Computed values

According to TASK, LaAgCdSb2 in P3m1 has a m_e* of 0.38 m_0. At the r2SCAN level, monoclinic PTaO4 in #8 (remark: doubtful) shows a m_e* of 0.70 m_0. At the r2SCAN level, Mo2WN6 in C222 shows a m_e* of 0.23 m_0. According to TASK, tetragonal InSc2YN4 in #139 has a m_e* of 0.39 m_0. At the PBEsol+D3(BJ) level, tetragonal SnZnLi2Te4 in #121 (remark: doubtful) shows a m_e* of 0.22 m_0. At the PBEsol level, orthorhombic RbKGeAs2 in #46 shows a m_e* of 1.01 m_0. According to r2SCAN, hexagonal Ga2CuAgO4 in #187 has a m_e* of 0.46 m_0. At the PBEsol level, LuScV2O8 in I-4m2 shows a m_e* of 1.07 m_0. At the PBEsol level, monoclinic Ba6SeSTe4 in #12 (remark: doubtful) shows a m_e* of 0.37 m_0. At the rVV10 level, monoclinic HSbS2 in #12 shows a m_e* of 0.40 m_0. At the r2SCAN+rVV10 level, Ag2InGaSSe3 in P1 shows a m_e* of 0.11 m_0. According to rVV10, C4F12P2 in P-1 (remark: doubtful) has a m_e* of 3.81 m_0. According to r2SCAN, tetragonal LiScBa2O4 in #123 has a m_e* of 0.59 m_0. According to PBEsol, tetragonal Pd4Zr3As4 in #121 has a m_e* of 0.40 m_0. According to r2SCAN+rVV10, monoclinic PtSnS3Se in #8 has a m_e* of 0.46 m_0. At the PBEsol level, rhombohedral TiSrF6 in #166 shows a m_e* of 4.47 m_0.